formula, space group, case, theory, theoretical smallest direct gap [eV], measured
monoclinic yttrium scandium nitride YSc2N3, C2/m, "biaxial ε∥ = +0.5%, (001) plane", PBE0, 2.407, -
CuAu-type In0.5Ga0.5As, -, -, mBJ, 0.578, "In0.5Ga0.5As (alloy, F-43m): band gap 0.75 eV"
cubic PbTiO3, Pm-3m, -, r²SCAN0, 3.807, -
cubic ZnS, -, "biaxial ε∥ = +3%, (001) plane", BLYP, 1.528, "unstrained ZnS (zincblende, F-43m): band gap 3.68 eV (300 K)"
orthorhombic ordered W0.5Mo0.5O3, Cmm2, -, GGA-PBEsol, 0.959, -
trigonal ordered MoS0.5Se0.5Te, P3m1, -, DFT-LDA, 0.409, -
gahnite (Al2ZnO4), -, "biaxial ε∥ = +2.4%, (001) plane", r²SCAN, 4.589, -
SiC, P63mc, "+1% biaxial strain in the (0001) plane, other dimensions held", HSE06@PBE, 4.125, "unstrained SiC (3C, F-43m): smallest direct gap 6.0 eV (298 K)"